Simulation summary

orthorhombic Nb4Ta4CP7 [Imm2] by DFT (PBE) => energy of mixing from TaNbP2 and TaNbC2 in the Pmm2 structure 58.06 meV/atom